First-principles data

Task: estimate the DD-RSH-CAM result for K on Ba's site in Ba2Sn3O8 (space group C2/m).
Answer: transition level above valence band (+1/0) 1.83 eV, transition level below conduction band (+1/0) 3.70 eV, transition level above valence band (0/-1) 2.14 eV and transition level below conduction band (0/-1) 3.38 eV